Calculated properties

Task: estimate the N12 result for monoclinic Cs2KRbPt2C4 in Cm.
Answer: alloy formation enthalpy from the P3m1 parent compounds CsRbPtC2 and CsKPtC2 -0.050 meV/atom